First-principles data

r²SCAN+rVV10 run on CsRb3W2S8 (P-3m1) finished: calculated smallest valence-to-conduction band separation at the same k-point = 2.37 eV, calculated band gap with SOC = 2.27 eV